DFT results

Q: What does MACE-MPA-0 (machine-learned potential) give for monoclinic SrMgO4 (space group C2, No. 5)?
A: The volume is 13 Å3/atom.

Task: estimate the HSE06 result for trigonal ordered Zr0.5Ti0.5Se1.5Te0.5 (space group P3m1, No. 156).
Answer: electronic density of states near the Fermi level (within about 0.2 eV) 0.139 states/eV per atom

Task: estimate the vdW-DF2 result for tetragonal HfTiGe (space group I4/mmm, No. 139) (remark: doubtful: it includes the strain energy of another functional's geometry).
Answer: formation energy from the elements -0.4 eV atom⁻¹

Task: estimate the HSE06 result for tetragonal Ba2Ag2SeTeF2 (space group P4mm, No. 99) (remark: without LO-TO splitting).
Answer: ω_max(Γ) 250 cm^-1

Q: What does r2SCAN give for tetragonal ordered MgInBr2.5Cl0.5 (space group I4/mmm, No. 139)?
A: The volume is 29 Å3/atom.

Q: What does HSE12 give for tetragonal MoGaO4 (space group I4_1md, No. 109)?
A: The calculated bandgap is 2.5 eV.

Task: estimate the LDA (VWN) result for orthorhombic Ta6MoRh (space group Cmmm, No. 65).
Answer: electronic density of states near the Fermi level (within about 0.2 eV) 0.677 states/eV per atom

Task: estimate the LDA result for tetragonal TiPd2 (space group I4/mmm, No. 139) ([100] axis strained uniaxially by +3%).
Answer: volume 14 Å3/atom